| Formula | Case | Theory | Remark | Change in the ferromagnetic slab's spin moment on coating [μB per molecule] |
|---|---|---|---|---|
| bare Ni(111) substrate | ordered monolayer of the thiol C12H26S (R-SH → RS* + ½ H2, R = dodecyl), coverage 5.5 molecules nm⁻², 2 per surface cell | BEEF-vdW on rev-vdW-DF2 geometries | not checked against measurements; uncertain by about 0.2 μB; not fully relaxed | -0.3 |
| bare Co(0001) substrate | ordered monolayer of the alkyne C20H38 (R-C≡CH → RCC* + ½ H2, R = octadecyl), coverage 4.76 molecules nm⁻², 1 per surface cell | optB88-vdW on rev-vdW-DF2 geometries | not checked against measurements; uncertain by about 0.2 μB | -2.0 |